Simulation summary

| formula | case | theory | remark | initial-state O 1s binding-energy shift (relative to its element's mean in the defect-free film) [eV] | initial-state O 1s binding-energy shift (relative to the same atom without the defect) [eV] |
|---|---|---|---|---|---|
| amorphous oxide with a metal composition of In:Ga:Zn = 1:1:2 | O atom (bonded to 2 Ga and 1 Zn; 3.01 Å from the defect) at an O vacancy holding one H (charge +1; as H on metal; the missing O was bonded to 1 In and 2 Zn; nearest metals Zn at 1.9 Å, Zn at 1.9 Å, In at 2.8 Å, Ga at 3.2 Å and Ga at 3.4 Å) | DFT-r2SCAN | not checked against measurements; a learned potential made the glass; without the cell's charged background, about 0.2 eV higher per unit of positive charge; with the core hole its sign may differ | 0.49 | 0.07 |
| amorphous indium-gallium oxide (1:1 In:Ga) | O atom (bonded to 2 In and 2 Ga; 2.74 Å from the defect) at interstitial H (charge -1; as a hydroxyl; nearest metals Ga at 2.3 Å, Ga at 2.6 Å, In at 2.6 Å, Ga at 2.6 Å and In at 2.7 Å) | DFT-r2SCAN | not checked against measurements; a learned potential made the glass; metals trap two of the electrons, and in HSE06 such forms are almost never as stable as charge +1; includes a lasting rearrangement of the glass; without the cell's charged background, about 0.2 eV higher per unit of positive charge; with the core hole its sign may differ | 0.01 | 0.06 |
| amorphous Ga2O3 | O atom (bonded to 3 Ga; 2.88 Å from the defect) (the higher in shift of 2 such) at an O vacancy holding one H (charge -1; as H on metal; the missing O was bonded to 3 Ga; nearest metals Ga at 1.6 Å, Ga at 1.9 Å, Ga at 2.1 Å, Ga at 3.2 Å and Ga at 3.4 Å) | DFT-r2SCAN | not checked against measurements; a learned potential made the glass; metals trap two of the electrons; without the cell's charged background, about 0.2 eV higher per unit of positive charge; with the core hole its sign may differ | 0.47 | -0.13 |
| amorphous Ga-Zn oxide (Ga:Zn = 1:1) | O atom (bonded to 1 Ga and 2 Zn; 3.45 Å from the defect) at interstitial H (charge -1; as H on metal; nearest metals Zn at 1.6 Å, Zn at 1.8 Å, Ga at 2.9 Å, Zn at 3.2 Å and Zn at 3.3 Å) | DFT-r2SCAN | not checked against measurements; a learned potential made the glass; usually not the lowest form at this charge; without the cell's charged background, about 0.2 eV higher per unit of positive charge; with the core hole its sign may differ | -0.74 | -0.10 |
| amorphous In-Ga oxide (In:Ga = 1:5) | O atom (bonded to 1 In and 2 Ga; 3.83 Å from the defect) at an O vacancy (charge 0; the missing O was bonded to 3 Ga; nearest metals Ga at 1.9 Å, Ga at 2.2 Å, Ga at 2.4 Å, Ga at 2.6 Å and Ga at 3.9 Å) | DFT-r2SCAN | not checked against measurements; a learned potential made the glass; with the core hole its sign may differ | -0.06 | -0.01 |
| amorphous gallium-zinc oxide (2:1 Ga:Zn) | O atom (bonded to 2 Ga and 2 Zn; 3.06 Å from the defect) at interstitial H (charge -1; as a hydroxyl; nearest metals Ga at 2.4 Å, Zn at 2.7 Å, Ga at 2.7 Å, Ga at 3.0 Å and Zn at 3.1 Å) | DFT-r2SCAN | not checked against measurements; a learned potential made the glass; metals trap two of the electrons; without the cell's charged background, about 0.2 eV higher per unit of positive charge; with the core hole its sign may differ | 0.05 | 0.09 |
| amorphous oxide with a metal composition of In:Ga:Zn = 2:3:1 | O atom (bonded to 3 Ga; to 3 Ga and 1 Zn without the defect; 2.38 Å from the defect) at an O vacancy holding one H (charge +1; as H on metal; the missing O was bonded to 3 In and 1 Ga; nearest metals In at 2.3 Å, In at 2.4 Å, Ga at 2.4 Å, In at 2.5 Å and Ga at 2.8 Å) | DFT-r2SCAN | not checked against measurements; a learned potential made the glass; without the cell's charged background, about 0.2 eV higher per unit of positive charge; with the core hole its sign may differ | 0.70 | 0.39 |
| amorphous oxide with a metal composition of In:Ga:Zn = 3:2:1 | O atom (bonded to 2 In and 1 Zn; 3.50 Å from the defect) at interstitial H (charge -1; as a hydroxyl; nearest metals Zn at 2.2 Å, Zn at 2.4 Å, Zn at 2.5 Å, In at 3.0 Å and In at 3.1 Å) | DFT-r2SCAN | not checked against measurements; a learned potential made the glass; the structure isn't a minimum in HSE06; it may ionize in a larger cell; metals trap two of the electrons, and in HSE06 such forms are almost never as stable as charge +1; without the cell's charged background, about 0.2 eV higher per unit of positive charge; with the core hole its sign may differ | -0.34 | -0.09 |
| amorphous oxide with a metal composition of In:Ga:Zn = 2:1:3 | O atom (bonded to 1 In, 1 Ga and 1 Zn; 3.40 Å from the defect) at interstitial H (charge +1; as a hydroxyl; nearest metals In at 2.6 Å, Ga at 2.6 Å, In at 2.7 Å, In at 3.1 Å and In at 3.2 Å) | DFT-r2SCAN | not checked against measurements; a learned potential made the glass; includes a lasting rearrangement of the glass; without the cell's charged background, about 0.2 eV higher per unit of positive charge; with the core hole its sign may differ | 0.29 | 0.06 |
| amorphous indium-gallium oxide (2:1 In:Ga) | O atom (bonded to 3 In and 1 Ga; 2.80 Å from the defect) at an O vacancy (charge 0; the missing O was bonded to 2 In and 1 Ga; nearest metals Ga at 1.7 Å, In at 1.9 Å, In at 2.4 Å, In at 3.0 Å and Ga at 3.1 Å) | DFT-r2SCAN | not checked against measurements; a learned potential made the glass; with the core hole its sign may differ | 0.58 | -0.05 |
| amorphous InGaZnO4 of low density (5.24 g/cm³) | O atom (bonded to 2 Ga and 1 Zn; 3.98 Å from the defect) at an O vacancy (charge +2; the missing O was bonded to 1 In and 2 Ga; nearest metals Ga at 2.0 Å, In at 2.6 Å, Zn at 2.8 Å, Ga at 2.8 Å and Ga at 3.2 Å) | DFT-r2SCAN | not checked against measurements; a learned potential made the glass; includes a lasting rearrangement of the glass; without the cell's charged background, about 0.2 eV higher per unit of positive charge; with the core hole its sign may differ | -0.26 | -0.17 |
| amorphous In-Ga-Zn oxide (In:Ga:Zn = 2:1:2) | O atom (bonded to 1 In and 2 Ga; 2.94 Å from the defect) at an O vacancy holding one H (charge +1; as H on metal; the missing O was bonded to 2 In and 1 Zn; nearest metals In at 2.0 Å, Zn at 2.1 Å, In at 2.1 Å, Zn at 2.9 Å and Ga at 3.6 Å) | DFT-r2SCAN | not checked against measurements; a learned potential made the glass; without the cell's charged background, about 0.2 eV higher per unit of positive charge; with the core hole its sign may differ | 0.54 | 0.25 |
| amorphous In-Ga-Zn oxide (In:Ga:Zn = 5:1:6) | O atom (bonded to 2 In and 2 Zn; to 3 In and 1 Zn without the defect; 3.22 Å from the defect) at interstitial H (charge -1; as a hydroxyl; nearest metals Zn at 2.3 Å, Zn at 2.4 Å, Zn at 2.5 Å, In at 2.9 Å and Zn at 2.9 Å) | DFT-r2SCAN | not checked against measurements; a learned potential made the glass; it may ionize in a larger cell; metals trap two of the electrons, and in HSE06 such forms are almost never as stable as charge +1; includes a lasting rearrangement of the glass; without the cell's charged background, about 0.2 eV higher per unit of positive charge; with the core hole its sign may differ | -0.10 | 0.28 |
| amorphous In-Ga-Zn oxide (In:Ga:Zn = 3:1:2) | O atom (bonded to 2 In and 1 Ga; 3.37 Å from the defect) at an O vacancy with one H 2.1 Å away (charge -1; as H on metal; the missing O was bonded to 3 In; the metals nearest to the vacant site are In at 1.8 Å, In at 2.1 Å, In at 2.5 Å, In at 3.7 Å and In at 3.7 Å) | DFT-r2SCAN | not checked against measurements; a learned potential made the glass; the structure isn't a minimum in HSE06; it may ionize in a larger cell; metals trap two of the electrons, and in HSE06 such forms are almost never as stable as charge +1; without the cell's charged background, about 0.2 eV higher per unit of positive charge; with the core hole its sign may differ | 0.21 | 0.27 |
| amorphous indium-gallium oxide (3:1 In:Ga) | O atom (bonded to 3 In; 2.44 Å from the defect) at an O vacancy holding two H (charge +2; as one H on metal and a hydroxyl; the missing O was bonded to 3 In and 1 Ga; nearest metals Ga at 2.0 Å, In at 2.1 Å, In at 2.2 Å, In at 2.4 Å and In at 3.6 Å) | DFT-r2SCAN | not checked against measurements; a learned potential made the glass; without the cell's charged background, about 0.2 eV higher per unit of positive charge; with the core hole its sign may differ | -0.06 | 0.33 |
| amorphous indium-zinc oxide (2:1 In:Zn) | O atom (bonded to 3 In and 1 Zn; 3.94 Å from the defect) at an O vacancy (charge 0; the missing O was bonded to 3 In; nearest metals In at 1.6 Å, In at 2.0 Å, In at 2.4 Å, Zn at 3.1 Å and In at 3.5 Å) | DFT-r2SCAN | not checked against measurements; a learned potential made the glass; with the core hole its sign may differ | 0.25 | 0.07 |